DFT results

Calculations on MgZnSi2N4 (Pc) with DFT-PBEsol yield a mean distance from Mg to its 4 nearest neighbours of 2.079 Å and a mean distance from Zn to its 4 nearest neighbours of 2.046 Å.